Computed values

r²SCAN run on AuAg12In2Sn (P4mm) finished: lattice constant a = 4.200 Å, lattice parameter c = 16.52 Å
r²SCAN run on Y3InO (Pm-3m, cubic), substitutional Cd on the In site, 1 out of 8 finished: lattice constant a = 4.771 Å, average nearest-neighbor distance at the 12-coordinate dopant site = 3.375 Å, ΔV_atom/V_atom = -0.009 %
r²SCAN run on NbWMo2 (F-43m), Zr substituting for W, 1 in 8 finished: lattice constant a = 6.394 Å, average nearest-neighbor distance at the 8-coordinate dopant site = 2.816 Å, ΔV_atom/V_atom = 0.898 %
r²SCAN run on hexagonal yttrium disilicide, substitutional Ag on the Y site, 1 out of 8 finished: lattice constant a = 4.007 Å, lattice parameter c = 4.038 Å, average nearest-neighbor distance at the 12-coordinate dopant site = 3.117 Å, ΔV_atom/V_atom = 1.103 %
GGA-PBEsol run on Hf2Te, slab model of the (100) surface, with a thickness of about 8 Å finished: lattice constant a = 3.686 Å, b = 10.01 Å, average nearest-neighbour interatomic distance = 2.897 Å, geometric thickness (center to center of the outermost atoms) = 5.214 Å
r²SCAN run on C15 TiCr2 finished: lattice constant a = 6.823 Å; vs experimental value: a = 6.918 Å (α, C15, MgCu2 type, Cr-rich side of homogeneity range)
GGA-PBEsol run on ThOPo (P4/nmm, tetragonal), substitutional As on the Po site, 1 out of 8 finished: lattice constant a = 4.099 Å, lattice parameter c = 7.865 Å, average nearest-neighbor distance at the 8-coordinate dopant site = 3.158 Å, ΔV_atom/V_atom = -7.830 %
r²SCAN run on AcFBrI, substitutional S on the F site in a sheet, 1 out of 9 finished: lattice constant a = 4.483 Å, geometric thickness (center to center of the outermost atoms) = 4.328 Å, average nearest-neighbor distance at the 3-coordinate dopant site = 2.824 Å, areal strain based on area per atom = 3.047 %